crystal; symmetry; system; functional; result
BaAu2InSn(110); No. 129; d_slab = 7.3 Å; DFT (r2SCAN); electronic density of states near the Fermi level (within about 0.2 eV) 0.616 states/eV per atom
TiCoNiZn; No. 216; -; HSEsol; electronic density of states near the Fermi level (within about 0.4 eV) 0.575 states/eV per atom
PdTa2Te6; No. 12; freestanding sheet, 2-layer; r2SCAN+rVV10; cleavage energy E_cl 0.38 J m-2
H2CuSeO5; No. 2; F substitutional on O (F_O) (site 5 of 5), 1-in-20 replacement; hybrid DFT (HSE06); "theoretical energy gap between occupied and unoccupied states 2.202 eV; net spin magnetization integrated over the cell 3 μ_B; largest local spin magnetic moment μ_spin 0.802 μ_B"